Simulation summary

compound  space group  method  electron effective mass [mₑ]
LiNbO3-type MgSiO3  -  r²SCAN  0.43
HfSi5C6  #156  GGA-PBEsol  0.94